Calculated properties

Calculations on vacancy-assisted diffusion of substitutional Ni on Mg sites in B1 MgO (path: the lowest for long-range travel, charge -2) with HSE06 (remark: a rival form or path lies close; the supercell may bias an open shell's anisotropy; not checked against measurements) yield a rate of change of the diffusion barrier with equibiaxial tensile strain in the (001) plane, lowest value over orientations of -145 meV/%, a strain derivative of the migration barrier for biaxial strain in the (001) plane (tensile positive), maximum over orientations of -42 meV/%, a minimum strain derivative of the migration barrier over orientations, uniaxial stress along [110] (tensile strain positive) of -139 meV/% and a max. dE_m/dε over orientations (uniaxial stress ∥ [110], tensile ε > 0) of 1 meV/%.
With r²SCAN, we obtain for diffusion of interstitial Ru in alpha-Al2O3 [R-3c, No. 167] (path: the lowest for long-range travel within one plane, charge +1) (remark: a rival form or path lies close; the supercell may bias an open shell's anisotropy; not checked against measurements) a strain derivative of the migration barrier for biaxial strain in the (001) plane (tensile positive) of 8 meV/%, a minimum strain derivative of the migration barrier over orientations, uniaxial stress along [100] (tensile strain positive) of -56 meV/% and a max. dE_m/dε over orientations (uniaxial stress ∥ [100], tensile ε > 0) of 47 meV/%.
With DD-r2SCAN, we obtain for As migration by the vacancy mechanism in 4H-SiC [P63mc] (path: the lowest for long-range travel within one plane, on Si's site, paired with a vacancy of Si, charge -2) (remark: a rival form or path lies close; the supercell may bias an open shell's anisotropy; not checked against measurements) a strain derivative of the migration barrier for biaxial strain in the (001) plane (tensile positive) of -13 meV/%, a minimum strain derivative of the migration barrier over orientations, uniaxial stress along [100] (tensile strain positive) of -41 meV/% and a max. dE_m/dε over orientations (uniaxial stress ∥ [100], tensile ε > 0) of 61 meV/%.
With PBEsol, we obtain for diffusion of interstitial Fe in monoclinic Ga2O3 (path: the lowest for long-range travel along one line, charge +3) (remark: a rival form or path lies close; the supercell may bias an open shell's anisotropy; not checked against measurements) a strain derivative of the migration barrier for biaxial strain in the (001) plane (tensile positive) of -32 meV/% and a strain sensitivity of the diffusion (migration) barrier, ∂E_m/∂ε, uniaxial stress along [100], tension positive of -8 meV/%.
Calculations on diffusion of interstitial Ti in β-Si3N4 [P6_3/m, No. 176] (path: the lowest for long-range travel along one line, charge +2) with PBEsol (remark: the supercell may bias an open shell's anisotropy; not checked against measurements) yield a strain derivative of the migration barrier for biaxial strain in the (001) plane (tensile positive) of -38 meV/%, a minimum strain derivative of the migration barrier over orientations, uniaxial stress along [100] (tensile strain positive) of -82 meV/% and a max. dE_m/dε over orientations (uniaxial stress ∥ [100], tensile ε > 0) of 46 meV/%.
With r²SCAN, we obtain for diffusion of interstitial Cr in wurtzite ZnO (path: the lowest for long-range travel within one plane, charge +3) (remark: the supercell may bias an open shell's anisotropy; not checked against measurements) a strain derivative of the migration barrier for biaxial strain in the (001) plane (tensile positive) of -16 meV/%, a minimum strain derivative of the migration barrier over orientations, uniaxial stress along [100] (tensile strain positive) of -39 meV/% and a max. dE_m/dε over orientations (uniaxial stress ∥ [100], tensile ε > 0) of 19 meV/%.
With HSE06, we obtain for diffusion of interstitial Mo in wurtzite AlN [P6_3mc, No. 186] (path: the lowest for long-range travel within one plane, charge +2) (remark: the supercell may bias an open shell's anisotropy; not checked against measurements) a strain derivative of the migration barrier for biaxial strain in the (001) plane (tensile positive) of 71 meV/%, a minimum strain derivative of the migration barrier over orientations, uniaxial stress along [100] (tensile strain positive) of -26 meV/% and a max. dE_m/dε over orientations (uniaxial stress ∥ [100], tensile ε > 0) of 52 meV/%.
With HSE06, we obtain for diffusion of interstitial Mo in monoclinic HfO2 (path: the lowest for long-range travel along one line, charge +2) (remark: a rival form or path lies close; the supercell may bias an open shell's anisotropy; not checked against measurements) a strain derivative of the migration barrier for biaxial strain in the (001) plane (tensile positive) of -126 meV/% and a strain sensitivity of the diffusion (migration) barrier, ∂E_m/∂ε, uniaxial stress along [100], tension positive of -113 meV/%.